Q: What does HSE06 give for interstitial H near the interface of pseudomorphic Si on Si0.75Ge0.25(001) (4.1 Å inside the Si0.75Ge0.25 from interface no. 1, bonded to 2 Si for the +1 charge state, to 1 Si for the -1 charge state) (remark: one site in one model; a metastable level; this method missed its lab check)?
A: The ε(0/-1) − E_VBM, Si is 0.50 eV and the (0/-1) charge transition level below the CBM of Si is 0.48 eV.

Q: What does PBEsol give for the band of the antisymmetric N-H stretch of weakly hydrogen-bonded NH2 bonded to Hf and Si (one mode per cell) at the reacting site before the step N-HfCl3* + N2H4 → N-HfCl2(NHNH2)* + HCl (earlier: HfCl4 binds at N-H and loses Cl as HCl) on (0001) surface of β-Si3N4 bearing 6.0 NH2 and 6.0 NH per square nanometer (1.5 nm² surface cell) (remark: such values missed their lab check in r2SCAN+rVV10)?
A: The vibrational frequency in the harmonic approximation is 3452 cm^-1.

Q: What does rev-vdW-DF2//r2SCAN+rVV10 give for the reaction Mn* + 2 Cl* + 2 CH3OH(g) → Mn vacancy + Mn(OCH3)2(g) + 2 HCl(g) at a top Mn atom (originally bonded to 5 Cl) on MnCl2(10-14) facet (1.58 nm² supercell) (remark: r2SCAN+rVV10 missed its lab check on which materials etch)?
A: The ΔE_rxn per atom removed (overall reaction) is 3.83 eV.

Q: What does PBEsol give for sulfur diffusion along the Σ=5 (001) twist boundary of face-centred cubic Cu (remark: the same calculation in r2SCAN missed its lab check)?
A: The Em of the substitutional S–Cu vacancy pair along [-130] is 0.48 eV.

Q: What does rev-vdW-DF2//r2SCAN+rVV10 give for GaEt3 adsorbed on bare hexagonal La2O3(0001) (non-dissociative adsorption, θ = 0.83 nm⁻²) (remark: not checked against measurements)?
A: The E_slab+ads − E_slab − E_ads,free is -1.43 eV.

Q: What does r2SCAN give for a nitrogen–hydrogen defect pair (N_O–H_i) in cuprite (Cu2O) (charge 0, Cs symmetry, local vibrational mode: the 4th highest of 5, in a phonon gap) (remark: the structure may be metastable in r2SCAN)?
A: The proportion of the vibrational mode's kinetic energy localised on the nitrogen of the defect is 0.44, the fraction of the mode's kinetic energy on a nearby O atom (largest contribution among 5 such atoms) is 0.15, the normalized kinetic energy distribution (KED) weight of the O atom contributing 2nd most to the mode out of 5 nearby is 0.15, the mode kinetic energy fraction on the 3rd-largest contributor of 5 nearby O atoms is 0.07, the fractional contribution of a nearby oxygen atom to the kinetic energy of the mode (4th highest of 5 such contributions) is 0.07 and the fractional contribution of a nearby oxygen atom to the kinetic energy of the mode (5th highest of 5 such contributions) is 0.06.

Q: What does r2SCAN give for N_O with added F near the a-HfO2/a-In2O3 interface (5.5 angstroms inside the In2O3 (amorphous) from interface 1) (remark: one site in one model; one charge is only metastable; includes a wider rearrangement of the stack; an unsure charge correction; its depth differs with its charge; the same calculation in HSE06 missed its lab check)?
A: The (+6/+5) charge transition level above the VBM of amorphous In2O3 is 2.19 eV.

Task: estimate the r2SCAN+rVV10//rev-vdW-DF2 result for AlH(CH3) adsorbed on Al/Ni-terminated NiAl(110) precovered with 3.7 (Cp) per nm² (1.64 nm² cell) (remark: the same calculation in rev-vdW-DF2 missed its lab check on clean surfaces).
Answer: formation energy from bulk Al and gaseous CH4 -0.01 eV

Task: estimate the HSE06 result for Hf_Si near the interface of SiO2 with the polar (0001) and (000-1) faces of 4H-SiC (2.5 Å into the amorphous SiO2 from interface 2, the C face, (000-1), of 4H-SiC against SiO2, at a site bonded to 1 C + 3 O) (remark: one site in one model; a metastable level; includes a wider rearrangement of the stack; its rebonding leaves an atom further out short of a bond; this method missed its lab check).
Answer: optical charge-transition level from charge +1 to 0, relative to the 4H-SiC VBM 2.31 eV, E(q = 0, geometry of q = +1) − E(q = 0, relaxed geometry) 0.63 eV and 1D configuration coordinate offset ΔQ, charge states +1/0 1.8 amu^½ Å

Q: What does a mean-field microkinetic model on optB88-vdW//rev-vdW-DF2 (worse than guessing on published processes) give for thermal ALD Rh on Rh(111), pulse sequence [RhCl(CO)2]2 → SiH4 (doses: 10 Pa for 2 s then 100 Pa for 10 s, with 5 s purges) (remark: this model missed its lab check; the model has no sink for the precursor's carbon, so any that stays limits growth; some by-products' volatility is assumed; self-limited growth, with solid RhSi favoured)?
A: The net growth per cycle of rhodium at a deposition temperature of 100 °C is 1.5 atoms/nm².

Q: What does optB88-vdW//rev-vdW-DF2 give for the surface reaction HCOOH(ads) → HCO(ads) + OH(ads) on CO-covered Mo(110) (7.1 CO per nm²) (supercell area of 1.12 nm²) (remark: the same calculation in rev-vdW-DF2 missed its lab check on clean surfaces' barriers)?
A: The reaction barrier measured from the adsorbed reactant is 0.31 eV and the difference in gas-referenced transition-state energy between the covered and clean surfaces (covered − clean) is 0.25 eV.

Task: estimate the r2SCAN on HSE06 geometries result for a titanium–oxygen defect pair (Ti_In–O_i) in bixbyite In2O3 in #206 (charge +2, spin 1/2, on the In site with 6 O at a mean 2.19 Å, about C1 symmetry, nucleus: Ti with 7 O at 1.91 to 2.13 Å, part of the defect, 2.13 Å from the atom with the most spin).
Answer: net spin within the atom's Voronoi cell -0.020 electrons

Q: What does rev-vdW-DF2 give for Ir(MeCp)(cod) adsorbed on Ir(111) precovered with 3.7 NH per nm² (1.61 nm² cell, cod: 1,5-cyclooctadiene) (remark: the layer has a lower arrangement that the search missed; the search may have missed a lower arrangement of the layer)?
A: The Bader charge on the adsorbate (net) is 0.01 e, the adsorption-induced work function shift Δφ is -0.22 eV and the ω_max of the adsorbate (harmonic) is 3147 cm^-1.

Task: estimate the r2SCAN on r2SCAN+rVV10 geometries result for 2H-MoSe2 (P63/mmc) with I on 1% of the Se sites (3.2×10²⁰ cm⁻³) (bulk layered crystal, periodic array of neutral dopants, at the undoped r2SCAN+rVV10 lattice, no spin-orbit coupling) (remark: not checked against measurements; the sampled k-points may miss some valleys).
Answer: EF relative to the CB edge (undoped host, equal number of excess electrons, jellium countercharge) 0.083 eV

Q: What does ωB97M-V/C-PCM//B3LYP-D4 give for the aqueous cleavage of the Si-Ge bond of SiH2(GeH3)-GeH3 (a cluster model of SiGe) by OH⁻ (6 further explicit waters, etchant at 1 mol/L, associative path) (remark: this method missed its lab check)?
A: The G_rel of the product complex (25 °C, reference: infinitely separated reactants) is -55.4 kJ mol⁻¹.

Task: estimate the rev-vdW-DF2 result for the decomposition of surface-bound (CH3)3CNH2 to surface-bound CH3C(CH2)(CH3)NH2 and H on Ru(0001) with 4.9 coadsorbed C2H5 per nm² (supercell area of 1.02 nm²) (remark: this method missed its lab check on clean surfaces' barriers; the layer has a lower arrangement that the search missed; the layer rearranges into a higher form than its reference, and a lower one may exist; the search may have missed a lower arrangement of the layer).
Answer: difference in gas-referenced transition-state energy between the covered and clean surfaces (covered − clean) 1.07 eV